At the r2SCAN+rVV10 level, C32H28Ag2F2N2O4 in No. 2 shows a N 2p electron count per atom (filled states) of 3.5, an occupied N 2p band center relative to the valence band maximum of -4.25 eV, a H 1s electron count per atom (filled states) of 0.7, an occupied H 1s band center relative to the valence band maximum of -6.07 eV, a F 2p electron count per atom (filled states) of 5.2 and an occupied F 2p band center relative to the valence band maximum of -6.73 eV. At the DFT-r2SCAN level, CePd2Si2 in No. 139 shows a Si 3p electron count per atom (filled states) of 2.8 and a mean energy of the filled silicon 3p states measured from the Fermi level of -3.32 eV.